Computed values

crystal; space group; case; method; remark; result; expt.
PdAu₂Zn₂; R3̄m; neutral palladium vacancy (VPd), 35-atom simulation cell, with respect to the elemental phases; OFR2; doubtful: it includes the strain energy of another functional's geometry; energy of formation 1.11 eV; -
stannite-type Cu₂HgSnSe₄; -; boron replacing tin (BSn), 1 in every 4 substituted; r2SCAN meta-GGA; -; theoretical electronic gap between occupied and empty levels 0.000 eV; -
Pt₂AgSn₄; R3̄m; neutral oxygen interstitial defect (Oᵢ), 28-atom simulation cell, with respect to the elemental phases; DFT (PBEsol); -; energy of formation -1.10 eV; -
(112̄0) GdCuGe surface; P6₃/mmc; 4.2-Å-thick slab; DFT (PBEsol); -; surface energy per unit area 1.50 J/m2; -
BaPbSr₂Hf₂S₈; Amm2; -; HSE06 hybrid DFT; -; formation energy -1.76 eV/atom; -
(110) TaRh₂Al surface; P4/mmm; 10.2-Å-thick slab; HSE03; -; near-Fermi-level density of states (DOS, window half-width ≈ 0.2 eV) 0.529 states/eV per atom; -
TiNb2Mo; Fm-3m; (110) surface, 4.5 Å film; r2SCAN meta-GGA; -; near-Fermi-level density of states (DOS, window half-width ≈ 0.2 eV) 1.334 states/eV per atom; -
YScO4; Cm; (010) surface, 8.9 Å film; HSE06 hybrid DFT; -; surface energy per unit area 1.29 J/m2; -
Ti₂Pt₉In; P4/mmm; neutral platinum vacancy (VPt) (site 4 of 4), 24 atoms/cell; optB88-vdW; -; near-Fermi-level density of states (DOS, window half-width ≈ 0.4 eV) 0.451 states/eV per atom; -
Ag2SnS2Se; Cmc21; (100) surface, 6.1 Å film; HSE06 hybrid DFT; -; surface energy per unit area 0.14 J/m2; -
(112̄0) MgSc₄PdCu₂ surface; R3̄m; 4.7-Å-thick slab; HSE12s; -; near-Fermi-level density of states (DOS, window half-width ≈ 0.2 eV) 0.748 states/eV per atom; -
Hf₃TiS₅Se₃; Cm; 2D sheet, 1 ML; DFT-LDA; doubtful: it includes the strain energy of another functional's geometry; formation energy -1.41 eV/atom; -
(112̄0) Ca₂AsI surface; R3̄m; 6.5-Å-thick slab; HSE06 hybrid DFT; -; theoretical band gap 1.32 eV; -
Sn₂GeS₂Se₄; -; 2D sheet; DFT-LDA; -; electron affinity (EA) 5.69 eV; -
Ni₇B₃; P6₃mc; neutral boron vacancy (VB), 40 atoms/cell; r2SCAN meta-GGA; -; "average nearest-neighbor outward relaxation at the defect site -0.036 Å; maximum host-atom displacement 0.105 Å"; -
Cs₂PbCrCl₆; I4/m; gold replacing lead (AuPb), 1 in every 4 substituted; r2SCAN meta-GGA; doubtful: it includes the strain energy of another functional's geometry; ΔE_sub 1.76 eV; -
AgInSe2O8; C2/m; neutral O vacancy (site 3 of 3), 36-atom cell; HSE06 hybrid DFT; -; "theoretical largest gap near E_F 3.020 eV; theoretical electronic gap between occupied and empty levels 3.020 eV"; -
SrO₄Cl₂; Ccce; 2D sheet, N = 2 layers; PBEsol+D3; -; energy of cleavage 0.37 J/m2; -
(100) Cs₂CuMnCl₆ surface; I4/mmm; 7.2-Å-thick slab; r2SCAN+rVV10; -; magnetic moment 0.40 μ_B/atom; -
V₃MnGa₂C₂; P3m1; neutral hydrogen interstitial defect (Hᵢ), 32 atoms/cell; MS0; -; "near-Fermi-level density of states (DOS, window half-width ≈ 0.4 eV) 0.449 states/eV per atom; spin polarization P close to the Fermi level -20.34 %; largest local magnetic moment (spin contribution) 2.751 Bohr magnetons"; -
ScAl₃As₄S₁₆; I4̄; -; PET-OMat-S (machine-learned potential); doubtful: the cell is unstable against strain in DFT; "VRH shear modulus G 9.08 GPa; E_VRH 23.00 GPa; elastic modulus C11 22.94 GPa; elastic modulus C12 8.96 GPa; elastic modulus C13 15.34 GPa; elastic modulus C33 26.88 GPa"; -
(101̄0) Ti₂InN surface; P6₃/mmc; 7.9-Å-thick slab; r2SCAN meta-GGA; -; surface energy per unit area 2.30 J/m2; -
LiYI₄; P2/m; -; rev-vdW-DF2; doubtful; harmonic mean of the directional hole effective masses 0.839 m0; -
SnPSe3; P21/c; Bi substituting for Se (site 2 of 3), 1 in 24; HSE06 hybrid DFT; -; "theoretical largest gap near E_F 1.294 eV; theoretical electronic gap between occupied and empty levels 0.000 eV"; undoped SnPSe3 (P21/c): band gap = 1.73 eV (single crystal)
2H epsilon-GaSe; -; sodium replacing gallium (NaGa) (site 1 of 2), 1 in every 16 substituted; MACE-MPA-0+D3(BJ) (machine-learned potential); -; ΔE_sub 0.69 eV; -
Ge₂Sb₄SeTe₇; Pm; lead replacing antimony (PbSb) (site 3 of 4), 1 in every 8 substituted; r2SCAN+rVV10; -; "lattice parameter along the a axis 7.288 Å; lattice parameter b 4.200 Å; unit-cell parameter c 14.13 Å; average distance from the dopant site to its 6 nearest neighbors 3.139 Å; relative change in volume per atom -0.366 %"; -
(010) BaPd₂SnSb surface; P2₁/m; 9.3-Å-thick slab; r2SCAN+SOC; doubtful: it includes the strain energy of another functional's geometry; surface energy per unit area 0.77 J/m2; -
BaSrIrO4; Cmcm; -; SevenNet-l3i5 (machine-learned potential); doubtful: the cell and its end members may not have kept one structure; alloy formation enthalpy from the I4/mmm parent compounds Ba₂IrO₄ and Sr₂IrO₄ 14.99 meV/atom; -
MgScCu₄; F4̄3m; silver replacing magnesium (AgMg), 25% Ag substitution; DFT-LDA; -; near-Fermi-level density of states (DOS, window half-width ≈ 0.4 eV) 0.509 states/eV per atom; -
(010) AgGeSiP₃ surface; Cm; 5.6-Å-thick slab; PET-MAD-S 1.6 (machine-learned potential); -; surface energy per unit area 0.70 J/m2; -
ScGaIn₆Al₂N₁₀; C2; -; r2SCAN meta-GGA; -; alloy formation enthalpy from the Imm2 parent compounds ScIn₃AlN₅ and GaIn₃AlN₅ 2.290 meV/atom; -
BaZn₂AlGe; I4mm; -; HISS+SOC; -; theoretical band gap 0.00 eV; -